Computed values

With RPBE//r2SCAN+rVV10, we obtain for the reaction N-H* + AlCl3 → N-AlCl2* + HCl (first ligand exchange) on AlN (10-10) surface, NH2:Al = 1:1 and H:N = 1:1 in the top layer, NH2 on Al and H on N (surface supercell of 0.93 nm²) (remark: r2SCAN+rVV10 missed its lab check on barriers; the path ends above the lowest product, and the step's own rise may be far lower) an overall kinetic barrier for reaction and desorption (largest cumulative climb between any state and a later one) of 0.57 eV.

Calculations on the complex formed by Li incorporated on the Ga sublattice and Sn incorporated on the Ga sublattice in gallium(III) nitride (ground-state structure at each charge state q) with r2SCAN (remark: not checked against measurements) yield a lowest eigenvalue of the elastic dipole tensor in charge state 0 (positive for lattice expansion) of 6.9 eV, a P2 (q = 0), elastic dipole tensor eigenvalue with P1 ≤ P2 ≤ P3 (positive for expansion) of 8.6 eV and a largest eigenvalue of the defect force-dipole tensor at charge 0 (positive when the defect expands the lattice) of 11.2 eV.

With DD-RSH-CAM, we obtain for Re incorporated on the Zn sublattice in MgZn7Se8 (F-43m) (atomically ordered alloy, substitution at the 4b Wyckoff site, 4 neighbouring Se atoms, average site–Se distance 2.47 Å) a no-phonon line energy for electron trapping by the defect in charge state +2 of 2.43 eV, a relaxation energy E_rel (electron capture, initial charge +2) of 0.24 eV, a ⟨ħω⟩ (e⁻ capture, initial q = +2) of 24 meV, a lower-bound Huang-Rhys factor for capture of an electron by the defect with charge +2 of 9.8, a configuration-coordinate crossing-point barrier for electron capture by the +2 charge state of 5.07 eV and a vertical emission energy for radiative electron capture by the +2 state of 2.19 eV.

Calculations on the band of the antisymmetric deformation of CH3 bonded to C (4 modes per cell) at the reacting site after the step ZnEt2 → ZnEt* + Et* on adsorbate-free Ru(0001) (simulation cell of 1.0 nm²) with PBEsol (remark: such values missed their lab check in r2SCAN+rVV10; the product may have lower forms) yield an intensity-weighted centroid of the harmonic frequencies of 1397 cm⁻¹.

With HSE06 (partly with r2SCAN force constants) + T-matrix and Boltzmann transport, we obtain for Mn incorporated on the C sublattice in 4H-carborundum (4H, C(k) site, charge state +1, 2 unpaired electrons, off-center Mn resembling an interstitial-vacancy pair, free-carrier scattering neglected, defect concentration 1×10²⁰ cm⁻³, directionally averaged) (remark: the same calculation in r2SCAN missed its lab check on dopants that give free carriers; the defect's scattering is probably a little low; leaves out scattering by the defect's spin or reorientation; from a small supercell, whose images affect the defect strongly) a lattice thermal conductivity reduction at 300 K of 66 % and an increase in inverse thermal conductivity at 300 K of 4.1 m K/kW.

Calculations on Na incorporated on the In sublattice in InAl3P4 (P-43m) (ordered alloy, chemical potentials referenced to the elemental phases) with rev-vdW-DF2 with HSE06 band edges (remark: not checked against measurements) yield a defect formation energy with EF halfway between the VBM and CBM of 2.12 eV and a ground-state defect charge for EF − EV = Eg/2 of -2 e.

With r2SCAN ΔSCF on r2SCAN+rVV10 geometries, we obtain for a surface O atom (bonded to 2 Hf, and to Ga of the adsorbate; 1.7 Å below the adsorbate-free surface's top heavy atom) beside intact adsorbed GaCl3 on am-HfO2 with a surface OH concentration of 6.7 per nm² (adsorbate coverage of 0.84 per nm²) (remark: its lab check passed, but had no case like this; one small patch, and a learned potential made the glass; a bond of the surface opens) an EB(O 1s) (adsorbate-free surface E_vac = 0, calibrated to one experimental line) of 535.21 eV, an O 1s core-level shift with respect to the substrate line of 0.86 eV, an initial-state part of BE(O 1s) − BE(substrate O 1s) of 0.67 eV and a final-state contribution to the O 1s core-level shift relative to the substrate peak of 0.19 eV.

Calculations on the Cl-decorated V_S near the interface between amorphous SiO2 and monolayer MoS2 (1.5 Å from interface 1 in monolayer MoS2) with HSE06+D3(BJ) (remark: one site in one model; this method missed its lab check) yield a one third of the trace of the 95Mo hyperfine tensor A, atom with the most spin, charge state -1 of 40.4 MHz.

Calculations on the band of the Si-H stretch of SiH bonded to three Si (one mode per cell) at the reacting site after the step SnH4(g) → SnH3* + H* (at neighbouring atoms of two dimers in one row (bare Si and bare Ge)) on (2×1) reconstruction of clean Si(001) (simulation cell of 2.4 nm²) with PBEsol (remark: the product may have lower forms) yield a d_avg of the bonds involved in the stretching mode of 1.504 Å.

Calculations on random substitution of aluminum by iodine in aluminium (Fm-3m) (c = 5.8/100 per lattice site) with r2SCAN on PBEsol geometries (remark: the lattice partly rebuilt itself on relaxing; a cell changed shape, which a film might not allow) yield a N(EF) of 0.38 states/(eV atom).

With r2SCAN+rVV10//rev-vdW-DF2, we obtain for the reaction Al(CH3CH(CH2)CH3)2(Cp)* → Al(CH3CH(CH2)CH3)2* + (Cp)* on Al/Cu-terminated η2-CuAl(001) (axes b < c < a) (remark: this method puts whole depositions too far uphill; an adsorbate's ring lies on the surface, and has nearly left its metal) a reaction energy relative to isolated adsorbed species, without coadsorbate interactions of -0.33 eV.

With HSE06 on r2SCAN geometries, we obtain for an O atom (bonded to 2 Ga and 1 Zn; 1.83 Å from the defect) at interstitial H (charge +1; as a hydroxyl; nearest metals Ga at 2.3 Å, Zn at 2.4 Å, Zn at 2.8 Å, Ga at 3.0 Å and Ga at 3.3 Å) in amorphous Ga-Zn-O with Ga:Zn = 5:1 (remark: such values missed their lab check; a learned potential made the glass) a ¹⁷O QCC (C_Q) of 4.58 MHz.